First-principles data

POBr in P4/nmm | SevenNet-0+D3(BJ) (machine-learned potential) (remark: without LO-TO splitting) | highest optical phonon frequency at Γ: 575 cm-1
Al3NP2 in P3m1, (0001) in-plane biaxial strain of -1% | r2SCAN (remark: without LO-TO splitting) | highest optical phonon frequency at Γ: 693 cm-1
BrCl3Se2Sr4 in Cm | r2SCAN (remark: without LO-TO splitting) | highest optical phonon frequency at Γ: 196 cm-1
Ag2BaSe2 in P-3m1, using the SrAg2Se2 cell parameters | HSE06 (remark: without LO-TO splitting) | highest optical phonon frequency at Γ: 173 cm-1
N3Ti2Zr in I4/mmm | PET-OMAD-S (machine-learned potential) (remark: without LO-TO splitting) | highest optical phonon frequency at Γ: 598 cm-1
F5InSn in Immm, (001) in-plane biaxial strain of -1.5% | r2SCAN (remark: without LO-TO splitting) | highest optical phonon frequency at Γ: 578 cm-1
BaIn3Mg in I-4m2, (001) in-plane biaxial strain of +0.5% | SevenNet-0 (machine-learned potential) (remark: without LO-TO splitting) | highest optical phonon frequency at Γ: 166 cm-1
germanium(IV) sulfide in P2_1/c | r²SCAN+D3(BJ) (remark: without LO-TO splitting) | highest optical phonon frequency at Γ: 436 cm-1